Computed values

HSE06 at r2SCAN's lattice run on diamond cubic Si in Fd-3m, N on Si's site next to Pt on Si's site, charge +1, C3v symmetry, local vibrational mode: the only one, 2-fold degenerate finished: harmonic frequency calculated in the 64-atom host supercell = 585 cm^-1